With GGA-PBEsol, we obtain for MnPt2Sb (I4/mmm) a computed bandgap energy of 0.00 eV.